Simulation summary

r²SCAN gives orthorhombic ZrSnGe (Cmcm) a net magnetization of 0.0 μB per atom. GGA-PBEsol predicts that orthorhombic Ca2InN (Cmcm) has a net magnetization of 0.0 μB per atom. r2SCAN+D4 gives β-As2Te3 (R-3m) a net magnetization of 0.0 μB per atom. r²SCAN gives SnVO4 (C2/m) a net magnetization of 0.2 μB per atom. r²SCAN predicts that rhombohedral Ag3SnTe3 (R-3) has a net magnetization of 0.0 μB per atom. r²SCAN predicts that tetragonal Ba2VO4 (I4/mmm) has a net magnetization of 0.0 μB per atom. HSE gives triclinic MoSb14O24 (P1) a net magnetization of 0.0 μB per atom. r2SCANh predicts that monoclinic Cd3PI3 (Pm) has a net magnetization of 0.0 μB per atom. r²SCAN gives trigonal SrZn2Sb2 (P-3m1) a net magnetization of 0.0 μB per atom. r2SCAN+U predicts that orthorhombic CuZn2TeO6 (Ibca) has a net magnetization of 0.0 μB per atom. r2SCAN+U+rVV10 predicts that monoclinic FeBrCl2 (C2/c) has a net magnetization of 0.0 μB per atom. r²SCAN predicts that rhombohedral Ir2Ge3 (R-3c) has a net magnetization of 0.0 μB per atom. r²SCAN predicts that orthorhombic YSe2 (Immm) has a net magnetization of 0.0 μB per atom. r2SCAN+rVV10 predicts that orthorhombic SrCaMgBi2 (Cmc21) has a net magnetization of 0.0 μB per atom. r²SCAN gives tetragonal Pd5ZnP (P4/mmm) a net magnetization of 0.0 μB per atom. r²SCAN predicts that orthorhombic Ca3Cu2Ge3 (Cmcm) has a net magnetization of 0.0 μB per atom.